Computed values

compound & symmetry & measured & method & result \\
\hline
NdGaSb$_{2}$ & I$\bar{4}$2d & NdGaSb2 (tetragonal, I41/amd): density 7.209 g/cm³ (single crystal, calculated from X-ray cell) & DFT (r2SCAN) & calculated density 7.08 g/cm^3; decomposition energy ΔE$_{d}$ (compound minus competing phases) 73 meV per atom; DOS at the Fermi level 0.23 per eV per atom \\
NdNiGe$_{2}$ & Cmcm & - & DFT (r2SCAN) & calculated density 7.80 g/cm^3; decomposition energy ΔE$_{d}$ (compound minus competing phases) -34 meV per atom; DOS at the Fermi level 0.42 per eV per atom \\
olivine-type LiScSiO$_{4}$ & - & - & r2SCAN+rVV10 & calculated density 3.23 g/cm^3; decomposition energy ΔE$_{d}$ (compound minus competing phases) -16 meV per atom; cohesive energy (E$_{coh}$) 6.40 eV per atom \\
Ta$_{4}$SnC$_{2}$ & Cmcm & - & DFT (r2SCAN) & calculated density 13.98 g/cm^3; decomposition energy ΔE$_{d}$ (compound minus competing phases) 268 meV per atom; cohesive energy (E$_{coh}$) 7.52 eV per atom; DOS at the Fermi level 0.38 per eV per atom \\
Sr$_{3}$Ga$_{2}$O$_{6}$ & Pbcn & - & DFT (r2SCAN) & calculated density 4.13 g/cm^3; decomposition energy ΔE$_{d}$ (compound minus competing phases) 94 meV per atom; cohesive energy (E$_{coh}$) 5.13 eV per atom \\
normal spinel magnesium indium oxide & - & - & DFT (r2SCAN) & calculated density 5.91 g/cm^3; decomposition energy ΔE$_{d}$ (compound minus competing phases) 41 meV per atom; cohesive energy (E$_{coh}$) 4.67 eV per atom \\
Mg$_{5}$Cd$_{6}$ & Cmmm & - & DFT (r2SCAN) & calculated density 5.57 g/cm^3; decomposition energy ΔE$_{d}$ (compound minus competing phases) 23 meV per atom; cohesive energy (E$_{coh}$) 1.43 eV per atom; DOS at the Fermi level 0.30 per eV per atom \\
BaSnSi3O9 & P-6c2 & - & DFT (r2SCAN) & calculated density 4.12 g/cm^3; decomposition energy ΔE$_{d}$ (compound minus competing phases) -28 meV per atom; cohesive energy (E$_{coh}$) 6.10 eV per atom \\
NbRhP & Pnma & - & r2SCAN+rVV10 & calculated density 8.91 g/cm^3; decomposition energy ΔE$_{d}$ (compound minus competing phases) -68 meV per atom; cohesive energy (E$_{coh}$) 6.37 eV per atom; DOS at the Fermi level 0.59 per eV per atom \\
YZn$_{2}$SbO$_{6}$ & R3 & - & DFT (r2SCAN) & calculated density 6.24 g/cm^3; cohesive energy (E$_{coh}$) 4.79 eV per atom \\
Ti$_{4}$SiN$_{3}$ & P6$_{3}$/mmc & - & DFT (r2SCAN) & calculated density 4.99 g/cm^3; decomposition energy ΔE$_{d}$ (compound minus competing phases) 32 meV per atom; cohesive energy (E$_{coh}$) 6.34 eV per atom; DOS at the Fermi level 0.45 per eV per atom \\
V$_{2}$InC & P6$_{3}$/mmc & - & DFT (r2SCAN) & calculated density 7.17 g/cm^3; decomposition energy ΔE$_{d}$ (compound minus competing phases) -7 meV per atom; cohesive energy (E$_{coh}$) 5.26 eV per atom; DOS at the Fermi level 0.60 per eV per atom \\